Calculated properties

[DFT-r2SCAN] HfSiO4 (I41/amd), Al on Si's site next to Si on Hf's site, in its lowest form at each charge (remark: the pair may not be bound; not checked against measurements): (2-/3-) thermodynamic transition level above the valence band edge = 5.24 eV, pressure derivative of the (-2/-3) level position above the valence-band maximum = 53 meV/GPa, pressure dependence of the (-2/-3) level depth below EC, d(EC − ET)/dP = -28 meV/GPa
[PBEsol ΔSCF on r2SCAN+rVV10 geometries] hydroxylated monoclinic ZrO2(001), with 7.5 bridging OH per nm², surface O atom (bonded to 2 Zr; accepting an H bond from N; 0.8 Å below the adsorbate-free surface's top heavy atom) beside reacted Hf(NMe2)4 (turned into C8H26HfN4 (with H2 from the slab, on O)), coverage 0.93 per nm² (remark: its lab check passed, but had no case like this; other products may be lower): O 1s core ionization energy (relative to the vacuum level of the surface with no adsorbate, calibrated using one experimental peak) = 534.35 eV, O 1s binding energy shift relative to the substrate peak = -0.78 eV
[DFT-HSE06] interstitial H in amorphous In-Zn oxide (In:Zn = 2:1), 168-atom sample no. 7, Fermi level at the conduction band minimum, against ½H2 (remark: a learned potential made the glass; the activation energy is too high, to judge by measurements): E_f + Em (lowest formation energy, long-range migration barrier), q = +1 = -0.14 eV
[binary-encounter-Bethe (BEB) theory on G0W0 levels//ωB97X-D3(BJ)] gaseous LaCp2H, name: bis(cyclopentadienyl)hydridolanthanum (remark: not checked against measurements): total ionization cross section at an incident electron energy of 50 eV = 30.3 Å², total ionization cross section at an incident electron energy of 70 eV = 31.3 Å², total ionization cross section at an incident electron energy of 100 eV = 29.9 Å², total ionization cross section at an incident electron energy of 200 eV = 23.1 Å², total ionization cross section at an incident electron energy of 500 eV = 13.3 Å², total ionization cross section at an incident electron energy of 1000 eV = 8.01 Å²